First-principles data

formula, space group, system, theory, remark, result
Cd3Zn2S2Te3, Imm2, -, BEEF-vdW, -, direction-averaged hole mass m_h (harmonic mean) 0.200 m_e
ordered AlP0.5As0.5, Pmn2_1, -, PBEsol+D3(BJ), -, direction-averaged hole mass m_h (harmonic mean) 0.366 m_e
chalcopyrite CdSiAs2, I-42d, -1.5% biaxial strain in the (100) plane, vdW-DF2, -, direction-averaged hole mass m_h (harmonic mean) 0.096 m_e
In2Ga3Al3N8, P3m1, -, r²SCAN, -, direction-averaged hole mass m_h (harmonic mean) 0.715 m_e
K2ZrTiO6, Cm, -, GGA-PBEsol, doubtful, direction-averaged hole mass m_h (harmonic mean) 4.171 m_e
bcc Ar, Im-3m, -, r2SCAN+D3(BJ), doubtful, direction-averaged hole mass m_h (harmonic mean) 2.877 m_e
MgCu2SiSSe3, Cm, -, GGA-PBEsol, -, direction-averaged hole mass m_h (harmonic mean) 0.384 m_e; polycrystalline shear modulus in the Voigt-Reuss-Hill approximation 25.51 GPa; Young's modulus (Voigt–Reuss–Hill average) 68.41 GPa; VRH Poisson's ratio 0.341; polycrystalline P-wave velocity 4.843 km/s
Ca3Cu2Hg2P4, P-3m1, -, BEEF-vdW, doubtful: the gap is so narrow that the bands may be inverted, direction-averaged hole mass m_h (harmonic mean) 0.120 m_e